Calculated properties

Calculations on a KBr3(010) slab (P-1, No. 2) (thickness t = 12.3 Å) with HSE yield a theoretical band gap of 1.83 eV.
Calculations on a BNbO4(110) slab (F-43m, No. 216) (thickness t = 13.4 Å) with HISS+SOC yield a theoretical band gap of 3.73 eV.
Calculations on NiPO4 (I41md, No. 109) with HSE yield a theoretical band gap of 2.03 eV.
When Au5Sn (R32) is measured, the band gap is 0 eV (a metal, no gap). With r²SCAN, we obtain for Au5Sn (C2/m, No. 12) a theoretical band gap of 0.00 eV.
With HSE12, we obtain for a LaPd2GeSb(110) slab (P4/nmm, No. 129) (thickness t = 6.7 Å) a theoretical band gap of 0.00 eV.
Calculations on Mg4SbAsN (Cmcm, No. 63) with HSE yield a theoretical band gap of 0.00 eV.
Experiment gives PbS (Fm-3m) a band gap of 0.42 eV (300 K). With HSE, we obtain for galena (PbS) (Fm-3m) a theoretical band gap of 0.94 eV.
Measurements on bulk As2O3 (phase not stated) find a band gap of 4.0 eV (approximate value). With r2SCAN+D3(BJ), we obtain for a sheet of As2O3 (C2, No. 5) (1-layer) a theoretical band gap of 4.52 eV.
Calculations on the (110) surface of cubic Rb3Bi (Fm-3m) (12.6 Å film) with r2SCAN+SOC yield a theoretical band gap of 0.00 eV.
With HSE, we obtain for a BaSrCdPBi(100) slab (Cmc21, No. 36) (thickness t = 9.2 Å) a theoretical band gap of 0.81 eV.
Calculations on BaSr3Ca4Sn4 (Pm) with GGA-PBEsol yield a theoretical band gap of 0.24 eV.
Calculations on Cs2KRhF6 (Fm-3m) with vdW-DF3-opt2 yield a theoretical band gap of 2.16 eV.
Calculations on Rb2TiBr6 (Fm-3m, No. 225) with HSE yield a theoretical band gap of 2.75 eV.
With HSE, we obtain for a Pt3Ag7(110) slab (Pmm2, No. 25) (thickness t = 4.6 Å) a theoretical band gap of 0.00 eV.
Calculations on Zr3Ti2Zn (P4/mmm, No. 123) with HSE yield a theoretical band gap of 0.00 eV.
Calculations on ordered Ga0.5Al0.5As0.5Sb0.5 (Pmc21, No. 26) with HSE12s yield a theoretical band gap of 0.94 eV.
Calculations on a TaNbCrFe(110) slab (P4mm, No. 99) (thickness t = 6.5 Å) with HSE yield a theoretical band gap of 0.00 eV.
With LDA, we obtain for CuAg3Zn2Sn2S8 (P1) a theoretical band gap of 0.00 eV.
With PBEsol+DMFT, we obtain for Hf3NbCN2 (I4mm, No. 107) a theoretical band gap of 0.00 eV.
With r2SCAN+D3(BJ), we obtain for CaGa2Sn (Pnma, No. 62) a theoretical band gap of 0.00 eV.
With HSE, we obtain for a BaLa3(11-20) slab (R-3m, No. 166) (thickness t = 11.2 Å) a theoretical band gap of 0.00 eV.
With HSE, we obtain for Ti2In (I4/mmm, No. 139) a theoretical band gap of 0.00 eV.
With r2SCAN0, we obtain for SrMoWS6 (C2) a theoretical band gap of 2.00 eV.
Experimentally, V3Pd (Pm-3n) has a band gap of 0 eV (A15, a metal, no gap). Calculations on A15 V3Pd with PBEsol+DMFT yield a theoretical band gap of 0.00 eV.
With GGA-PBEsol, we obtain for a Ti3IrO(110) slab (Cmcm, No. 63) (thickness t = 8.6 Å) a theoretical band gap of 0.00 eV.
Calculations on a Ti3Nb2Ru5(110) slab (P2/m, No. 10) (thickness t = 8.4 Å) with HISS yield a theoretical band gap of 0.00 eV.
Calculations on La2YLuO4Te2 (Amm2, No. 38) with GGA-PBEsol yield a theoretical band gap of 1.53 eV.
With HSE, we obtain for a Co2AgAl(11-20) slab (P3m1, No. 156) (thickness t = 5.4 Å) a theoretical band gap of 0.00 eV.
With HISS, we obtain for the (001) surface of ZrAg4 (Immm) (14.5 Å film) a theoretical band gap of 0.00 eV.
In the lab, bulk CdTe (phase not stated) shows a band gap of 1.5 eV (bulk crystal). With MGGAC, we obtain for a CdTe(001) slab (Pnma, No. 62) (thickness t = 11.5 Å) a theoretical band gap of 2.34 eV.
With HSE, we obtain for ErRuAuSn (I-4m2) a theoretical band gap of 0.00 eV.
With HSE03, we obtain for Mg4SnS3Te2 (Cm, No. 8) a theoretical band gap of 0.95 eV.